In₀.₆₂₅Ga₀.₃₇₅As₀.₅₆₂₅Sb₀.₄₃₇₅/InAs heterojunction, pseudomorphic on GaSb(001) / HSE06 + SOC / ΔEc (InAs relative to In₀.₆₂₅Ga₀.₃₇₅As₀.₅₆₂₅Sb₀.₄₃₇₅): -0.286 eV / ΔEv (In₀.₆₂₅Ga₀.₃₇₅As₀.₅₆₂₅Sb₀.₄₃₇₅ relative to InAs): 0.341 eV / calculated band gap Eg of In₀.₆₂₅Ga₀.₃₇₅As₀.₅₆₂₅Sb₀.₄₃₇₅: 0.207 eV / calculated band gap Eg of InAs: 0.263 eV
BiLuO₃/BaₓPb₁₋ₓZrO₃ (x = 0.5) heterojunction, pseudomorphic on Ba₀.₅Pb₀.₅ZrO₃(001) / a dielectric-dependent hybrid + SOC (remark: this method failed a lab check: barrier for electrons) / ΔEc (Ba₀.₅Pb₀.₅ZrO₃ relative to BiLuO₃): 0.465 eV
Ge/MgS₁₋ₓSeₓ (x = 0.125) heterojunction, pseudomorphic on Ge(110) / HSE06 + SOC (remark: this method failed a lab check: barrier for electrons) / ΔEc (MgS₀.₈₇₅Se₀.₁₂₅ relative to Ge): 0.473 eV
ZnS₁₋ₓSeₓ (x = 0.625)/ZnₓMg₁₋ₓSe (x = 0.75) heterojunction, pseudomorphic on Zn₀.₁₈₇₅Mg₀.₈₁₂₅S(001) / HSE06 + SOC / ΔEc (Zn₀.₇₅Mg₀.₂₅Se relative to ZnS₀.₃₇₅Se₀.₆₂₅): -0.010 eV / ΔEv (ZnS₀.₃₇₅Se₀.₆₂₅ relative to Zn₀.₇₅Mg₀.₂₅Se): -0.016 eV / calculated band gap Eg of ZnS₀.₃₇₅Se₀.₆₂₅: 2.570 eV / calculated band gap Eg of Zn₀.₇₅Mg₀.₂₅Se: 2.544 eV
AlAs₁₋ₓPₓ (x = 0.5)/InₓAl₁₋ₓP (x = 0.0625) heterojunction, pseudomorphic on GaP(001) / HSE06 + SOC / ΔEc (In₀.₀₆₂₅Al₀.₉₃₇₅P relative to AlAs₀.₅P₀.₅): -0.018 eV / ΔEv (AlAs₀.₅P₀.₅ relative to In₀.₀₆₂₅Al₀.₉₃₇₅P): 0.316 eV / calculated band gap Eg of AlAs₀.₅P₀.₅: 1.852 eV / calculated band gap Eg of In₀.₀₆₂₅Al₀.₉₃₇₅P: 2.150 eV
Zn₀.₈₇₅Cd₀.₁₂₅S₀.₆₂₅Te₀.₃₇₅/Hg₀.₂₅Zn₀.₇₅S₀.₆₂₅Se₀.₃₇₅ heterojunction, pseudomorphic on GaAs(001) / HSE06 + SOC / ΔEc (Hg₀.₂₅Zn₀.₇₅S₀.₆₂₅Se₀.₃₇₅ relative to Zn₀.₈₇₅Cd₀.₁₂₅S₀.₆₂₅Te₀.₃₇₅): -0.565 eV / ΔEv (Zn₀.₈₇₅Cd₀.₁₂₅S₀.₆₂₅Te₀.₃₇₅ relative to Hg₀.₂₅Zn₀.₇₅S₀.₆₂₅Se₀.₃₇₅): 0.538 eV / calculated band gap Eg of Zn₀.₈₇₅Cd₀.₁₂₅S₀.₆₂₅Te₀.₃₇₅: 1.869 eV / calculated band gap Eg of Hg₀.₂₅Zn₀.₇₅S₀.₆₂₅Se₀.₃₇₅: 1.842 eV
InₓAl₁₋ₓP (x = 0.25)/In₀.₃₇₅Al₀.₄₃₇₅Ga₀.₁₈₇₅P heterojunction, pseudomorphic on GaAs(001) / HSE06 + SOC / ΔEc (In₀.₃₇₅Al₀.₄₃₇₅Ga₀.₁₈₇₅P relative to In₀.₂₅Al₀.₇₅P): 0.187 eV / ΔEv (In₀.₂₅Al₀.₇₅P relative to In₀.₃₇₅Al₀.₄₃₇₅Ga₀.₁₈₇₅P): -0.129 eV / calculated band gap Eg of In₀.₂₅Al₀.₇₅P: 2.049 eV / calculated band gap Eg of In₀.₃₇₅Al₀.₄₃₇₅Ga₀.₁₈₇₅P: 2.107 eV
LaLuO₃/PbZrO₃ heterojunction, pseudomorphic on LaLuO₃(001) / a dielectric-dependent hybrid + SOC (remark: this method failed a lab check: barrier for electrons) / ΔEc (PbZrO₃ relative to LaLuO₃): -3.030 eV
Ge/Si₁₋ₓGeₓ (x = 0.8125) heterojunction, pseudomorphic on Ge(110) / HSE06 + SOC / ΔEc (Si₀.₁₈₇₅Ge₀.₈₁₂₅ relative to Ge): -0.041 eV / ΔEv (Ge relative to Si₀.₁₈₇₅Ge₀.₈₁₂₅): 0.129 eV / calculated band gap Eg of Ge: 0.716 eV / calculated band gap Eg of Si₀.₁₈₇₅Ge₀.₈₁₂₅: 0.804 eV
InₓAl₁₋ₓAs (x = 0.4375)/InₓAl₁₋ₓP (x = 0.6875) heterojunction, pseudomorphic on InP(110) / HSE06 + SOC / ΔEc (In₀.₆₈₇₅Al₀.₃₁₂₅P relative to In₀.₄₃₇₅Al₀.₅₆₂₅As): -0.011 eV / ΔEv (In₀.₄₃₇₅Al₀.₅₆₂₅As relative to In₀.₆₈₇₅Al₀.₃₁₂₅P): 0.225 eV / calculated band gap Eg of In₀.₄₃₇₅Al₀.₅₆₂₅As: 1.497 eV / calculated band gap Eg of In₀.₆₈₇₅Al₀.₃₁₂₅P: 1.712 eV
InₓGa₁₋ₓAs (x = 0.875)/AlAs₁₋ₓSbₓ (x = 0.6875) heterojunction, pseudomorphic on AlAs₀.₃₁₂₅Sb₀.₆₈₇₅(001) / HSE06 + SOC / ΔEc (AlAs₀.₃₁₂₅Sb₀.₆₈₇₅ relative to In₀.₈₇₅Ga₀.₁₂₅As): 1.204 eV / ΔEv (In₀.₈₇₅Ga₀.₁₂₅As relative to AlAs₀.₃₁₂₅Sb₀.₆₈₇₅): -0.057 eV / calculated band gap Eg of In₀.₈₇₅Ga₀.₁₂₅As: 0.348 eV / calculated band gap Eg of AlAs₀.₃₁₂₅Sb₀.₆₈₇₅: 1.495 eV
In0.6875Al0.0625Ga0.25As/InP on InP(001) / HSE06 + SOC / ΔEc (InP relative to In₀.₆₈₇₅Al₀.₀₆₂₅Ga₀.₂₅As): 0.321 eV / ΔEv (In₀.₆₈₇₅Al₀.₀₆₂₅Ga₀.₂₅As relative to InP): 0.464 eV / calculated band gap Eg of In₀.₆₈₇₅Al₀.₀₆₂₅Ga₀.₂₅As: 0.600 eV / calculated band gap Eg of InP: 1.384 eV
GaSb/InAs₁₋ₓSbₓ (x = 0.5) heterojunction, pseudomorphic on GaSb(001) / HSE06 + SOC / ΔEc (InAs₀.₅Sb₀.₅ relative to GaSb): -0.601 eV / ΔEv (GaSb relative to InAs₀.₅Sb₀.₅): 0.086 eV / calculated band gap Eg of GaSb: 0.589 eV / calculated band gap Eg of InAs₀.₅Sb₀.₅: 0.074 eV
InₓGa₁₋ₓSb (x = 0.0625)/InₓGa₁₋ₓAs (x = 0.875) heterojunction, pseudomorphic on InAs(001) / HSE06 + SOC / ΔEc (In₀.₈₇₅Ga₀.₁₂₅As relative to In₀.₀₆₂₅Ga₀.₉₃₇₅Sb): -0.849 eV / ΔEv (In₀.₀₆₂₅Ga₀.₉₃₇₅Sb relative to In₀.₈₇₅Ga₀.₁₂₅As): 0.589 eV / calculated band gap Eg of In₀.₀₆₂₅Ga₀.₉₃₇₅Sb: 0.516 eV / calculated band gap Eg of In₀.₈₇₅Ga₀.₁₂₅As: 0.256 eV
Al₀.₁₈₇₅Ga₀.₈₁₂₅As₀.₉₃₇₅Sb₀.₀₆₂₅/GaAs heterojunction, pseudomorphic on GaAs(110) / HSE06 + SOC / ΔEc (GaAs relative to Al₀.₁₈₇₅Ga₀.₈₁₂₅As₀.₉₃₇₅Sb₀.₀₆₂₅): -0.119 eV / ΔEv (Al₀.₁₈₇₅Ga₀.₈₁₂₅As₀.₉₃₇₅Sb₀.₀₆₂₅ relative to GaAs): 0.013 eV / calculated band gap Eg of Al₀.₁₈₇₅Ga₀.₈₁₂₅As₀.₉₃₇₅Sb₀.₀₆₂₅: 1.410 eV / calculated band gap Eg of GaAs: 1.304 eV
GaAs₁₋ₓSbₓ (x = 0.625)/GaAs₁₋ₓSbₓ (x = 0.5) heterojunction, pseudomorphic on InP(001) / HSE06 + SOC / ΔEc (GaAs₀.₅Sb₀.₅ relative to GaAs₀.₃₇₅Sb₀.₆₂₅): -0.045 eV / ΔEv (GaAs₀.₃₇₅Sb₀.₆₂₅ relative to GaAs₀.₅Sb₀.₅): 0.139 eV / calculated band gap Eg of GaAs₀.₃₇₅Sb₀.₆₂₅: 0.648 eV / calculated band gap Eg of GaAs₀.₅Sb₀.₅: 0.741 eV
InₓAl₁₋ₓSb (x = 0.625)/InₓAl₁₋ₓSb (x = 0.4375) heterojunction, pseudomorphic on In₀.₆₂₅Al₀.₃₇₅Sb(001) / HSE06 + SOC / ΔEc (In₀.₄₃₇₅Al₀.₅₆₂₅Sb relative to In₀.₆₂₅Al₀.₃₇₅Sb): 0.197 eV / ΔEv (In₀.₆₂₅Al₀.₃₇₅Sb relative to In₀.₄₃₇₅Al₀.₅₆₂₅Sb): 0.049 eV / calculated band gap Eg of In₀.₆₂₅Al₀.₃₇₅Sb: 0.759 eV / calculated band gap Eg of In₀.₄₃₇₅Al₀.₅₆₂₅Sb: 1.005 eV
Al₀.₆₂₅Ga₀.₃₇₅P₀.₆₂₅Sb₀.₃₇₅/Al₀.₇₅Ga₀.₂₅As₀.₆₂₅P₀.₃₇₅ heterojunction, pseudomorphic on GaAs(001) / HSE06 + SOC / ΔEc (Al₀.₇₅Ga₀.₂₅As₀.₆₂₅P₀.₃₇₅ relative to Al₀.₆₂₅Ga₀.₃₇₅P₀.₆₂₅Sb₀.₃₇₅): -0.093 eV / ΔEv (Al₀.₆₂₅Ga₀.₃₇₅P₀.₆₂₅Sb₀.₃₇₅ relative to Al₀.₇₅Ga₀.₂₅As₀.₆₂₅P₀.₃₇₅): 0.531 eV / calculated band gap Eg of Al₀.₆₂₅Ga₀.₃₇₅P₀.₆₂₅Sb₀.₃₇₅: 1.472 eV / calculated band gap Eg of Al₀.₇₅Ga₀.₂₅As₀.₆₂₅P₀.₃₇₅: 1.910 eV
BiScₓLu₁₋ₓO₃ (x = 0.5)/SrₓPb₁₋ₓSnO₃ (x = 0.5) heterojunction, pseudomorphic on BiSc₀.₅Lu₀.₅O₃(001) / a dielectric-dependent hybrid + SOC (remark: this method failed a lab check: barrier for electrons) / ΔEc (Sr₀.₅Pb₀.₅SnO₃ relative to BiSc₀.₅Lu₀.₅O₃): -0.685 eV
InₓGa₁₋ₓAs (x = 0.25)/AlAs₁₋ₓSbₓ (x = 0.25) heterojunction, pseudomorphic on InP(001) / HSE06 + SOC / ΔEc (AlAs₀.₇₅Sb₀.₂₅ relative to In₀.₂₅Ga₀.₇₅As): 0.619 eV / ΔEv (In₀.₂₅Ga₀.₇₅As relative to AlAs₀.₇₅Sb₀.₂₅): 0.272 eV / calculated band gap Eg of In₀.₂₅Ga₀.₇₅As: 0.609 eV / calculated band gap Eg of AlAs₀.₇₅Sb₀.₂₅: 1.500 eV
BaHfₓTi₁₋ₓO₃ (x = 0.75)/LaScₓIn₁₋ₓO₃ (x = 0.25) heterojunction, pseudomorphic on LaSc₀.₂₅In₀.₇₅O₃(001) / a dielectric-dependent hybrid + SOC (remark: this method failed a lab check: barrier for electrons) / ΔEc (LaSc₀.₂₅In₀.₇₅O₃ relative to BaHf₀.₇₅Ti₀.₂₅O₃): 1.135 eV
InₓAl₁₋ₓAs (x = 0.625)/InP heterojunction, pseudomorphic on In₀.₄₃₇₅Ga₀.₅₆₂₅As(001) / HSE06 + SOC / ΔEc (InP relative to In₀.₆₂₅Al₀.₃₇₅As): -0.057 eV / ΔEv (In₀.₆₂₅Al₀.₃₇₅As relative to InP): 0.290 eV / calculated band gap Eg of In₀.₆₂₅Al₀.₃₇₅As: 1.163 eV / calculated band gap Eg of InP: 1.396 eV
β-Ga2O3/β-Al1.5Ga0.5O3 on β-Al1.25In0.25Ga0.5O3(−201) / a dielectric-dependent hybrid + SOC / ΔEc (β-Al₁.₅Ga₀.₅O₃ relative to β-Ga₂O₃): 1.230 eV / calculated band gap Eg of β-Ga₂O₃: 5.153 eV / calculated band gap Eg of β-Al₁.₅Ga₀.₅O₃: 6.774 eV
LaScO₃/PbZrO₃ heterojunction, pseudomorphic on BaSnO₃(001) / a dielectric-dependent hybrid + SOC (remark: this method failed a lab check: barrier for electrons) / ΔEc (PbZrO₃ relative to LaScO₃): -1.769 eV
AlP/GaP on Al0.5Ga0.5P(001) / HSE06 + SOC / ΔEc (GaP relative to AlP): 0.572 eV / ΔEv (AlP relative to GaP): -0.617 eV / calculated band gap Eg of AlP: 2.227 eV / calculated band gap Eg of GaP: 2.182 eV; vs experimental value: the interface of AlP with GaP (zincblende): valence band offset 0.55 eV (GaP's edge is the higher)
InₓGa₁₋ₓP (x = 0.3125)/Al₀.₈₁₂₅Ga₀.₁₈₇₅As₀.₈₇₅P₀.₁₂₅ heterojunction, pseudomorphic on GaAs(110) / HSE06 + SOC / ΔEc (Al₀.₈₁₂₅Ga₀.₁₈₇₅As₀.₈₇₅P₀.₁₂₅ relative to In₀.₃₁₂₅Ga₀.₆₈₇₅P): -0.017 eV / ΔEv (In₀.₃₁₂₅Ga₀.₆₈₇₅P relative to Al₀.₈₁₂₅Ga₀.₁₈₇₅As₀.₈₇₅P₀.₁₂₅): 0.076 eV / calculated band gap Eg of In₀.₃₁₂₅Ga₀.₆₈₇₅P: 1.924 eV / calculated band gap Eg of Al₀.₈₁₂₅Ga₀.₁₈₇₅As₀.₈₇₅P₀.₁₂₅: 1.983 eV
Si₁₋ₓGeₓ (x = 0.625)/Si₁₋ₓGeₓ (x = 0.21875) heterojunction, pseudomorphic on Si₀.₇₅Ge₀.₂₅(001) / HSE06 + SOC / ΔEc (Si₀.₇₈₁₂₅Ge₀.₂₁₈₇₅ relative to Si₀.₃₇₅Ge₀.₆₂₅): -0.205 eV / ΔEv (Si₀.₃₇₅Ge₀.₆₂₅ relative to Si₀.₇₈₁₂₅Ge₀.₂₁₈₇₅): 0.415 eV / calculated band gap Eg of Si₀.₃₇₅Ge₀.₆₂₅: 0.814 eV / calculated band gap Eg of Si₀.₇₈₁₂₅Ge₀.₂₁₈₇₅: 1.023 eV
InₓAl₁₋ₓP (x = 0.1875)/GaAs₁₋ₓPₓ (x = 0.5625) heterojunction, pseudomorphic on GaAs₀.₁₈₇₅P₀.₈₁₂₅(001) / HSE06 + SOC / ΔEc (GaAs₀.₄₃₇₅P₀.₅₆₂₅ relative to In₀.₁₈₇₅Al₀.₈₁₂₅P): 0.531 eV / ΔEv (In₀.₁₈₇₅Al₀.₈₁₂₅P relative to GaAs₀.₄₃₇₅P₀.₅₆₂₅): -0.735 eV / calculated band gap Eg of In₀.₁₈₇₅Al₀.₈₁₂₅P: 2.141 eV / calculated band gap Eg of GaAs₀.₄₃₇₅P₀.₅₆₂₅: 1.937 eV
ZnS₁₋ₓTeₓ (x = 0.625)/CdS₁₋ₓSeₓ (x = 0.25) heterojunction, pseudomorphic on InP(001) / HSE06 + SOC / ΔEc (CdS₀.₇₅Se₀.₂₅ relative to ZnS₀.₃₇₅Te₀.₆₂₅): -0.957 eV / ΔEv (ZnS₀.₃₇₅Te₀.₆₂₅ relative to CdS₀.₇₅Se₀.₂₅): 0.954 eV / calculated band gap Eg of ZnS₀.₃₇₅Te₀.₆₂₅: 1.851 eV / calculated band gap Eg of CdS₀.₇₅Se₀.₂₅: 1.848 eV
InₓGa₁₋ₓAs (x = 0.625)/AlAs₁₋ₓSbₓ (x = 0.625) heterojunction, pseudomorphic on InP(001) / HSE06 + SOC / ΔEc (AlAs₀.₃₇₅Sb₀.₆₂₅ relative to In₀.₆₂₅Ga₀.₃₇₅As): 0.984 eV / ΔEv (In₀.₆₂₅Ga₀.₃₇₅As relative to AlAs₀.₃₇₅Sb₀.₆₂₅): -0.106 eV / calculated band gap Eg of In₀.₆₂₅Ga₀.₃₇₅As: 0.536 eV / calculated band gap Eg of AlAs₀.₃₇₅Sb₀.₆₂₅: 1.414 eV
In₀.₁₂₅Al₀.₈₇₅As₀.₈₇₅Sb₀.₁₂₅/AlₓGa₁₋ₓAs (x = 0.1875) heterojunction, pseudomorphic on GaAs(001) / HSE06 + SOC / ΔEc (Al₀.₁₈₇₅Ga₀.₈₁₂₅As relative to In₀.₁₂₅Al₀.₈₇₅As₀.₈₇₅Sb₀.₁₂₅): 0.030 eV / ΔEv (In₀.₁₂₅Al₀.₈₇₅As₀.₈₇₅Sb₀.₁₂₅ relative to Al₀.₁₈₇₅Ga₀.₈₁₂₅As): -0.079 eV / calculated band gap Eg of In₀.₁₂₅Al₀.₈₇₅As₀.₈₇₅Sb₀.₁₂₅: 1.583 eV / calculated band gap Eg of Al₀.₁₈₇₅Ga₀.₈₁₂₅As: 1.534 eV
InP/Cd0.4375Mg0.5625Se on InP(110) / HSE06 + SOC (remark: this method failed a lab check: barrier for electrons) / ΔEc (Cd₀.₄₃₇₅Mg₀.₅₆₂₅Se relative to InP): 0.257 eV